MoPtSe<sub>6</sub>V (Cm) was studied in HSE06 hybrid DFT (remark: doubtful: it includes the strain energy of another functional's geometry), where its formation energy equals -0.58 eV/atom.

AlGaSe<sub>4</sub>Te (I-4) was studied in DFT-LDA, where its formation energy equals -0.51 eV/atom.

Cs<sub>2</sub>F<sub>6</sub>IrK (Fm-3m) was studied in optPBE-vdW (remark: doubtful: it includes the strain energy of another functional's geometry), where its formation energy equals -2.49 eV/atom.

Cr<sub>8</sub>Rh (I4/mmm) was studied in OFR2 (remark: doubtful: it includes the strain energy of another functional's geometry), where its formation energy equals 0.10 eV/atom.

6H-barium ruthenium trioxide (P6<sub>3</sub>/mmc) was studied in r2SCAN meta-GGA, where its formation energy equals -2.01 eV/atom.

C<sub>4</sub>Sc<sub>2</sub>Ta<sub>3</sub> (C2/m) was studied in MACE-MPA-0 (machine-learned potential), where its formation energy equals -0.71 eV/atom.

Ag<sub>2</sub>Al<sub>2</sub>SSe<sub>3</sub> (C2) was studied in HSE06 hybrid DFT, where its formation energy equals -0.80 eV/atom.

Within r²SCAN+D3(BJ), As<sub>7</sub>PTe<sub>6</sub> (Pm) (remark: doubtful: it includes the strain energy of another functional's geometry) is found to have a formation energy of 0.08 eV/atom.